Computed values

According to HSE06, a Ti interstitial defect (Ti_i) in orthorhombic Si2CN4 (silicon carbodiimide nitride) (space group Aea2) has a shortest Ti–N bond length, q = +3 of 2.10 Å, a shortest Ti–N bond length, q = +2 of 2.19 Å, a shortest Ti–N bond length, q = +1 of 2.02 Å, a shortest Ti–N bond length, q = 0 of 2.02 Å, a shortest Ti–N bond length, q = -1 of 2.08 Å and a shortest Ti–C bond length, q = -2 of 2.03 Å.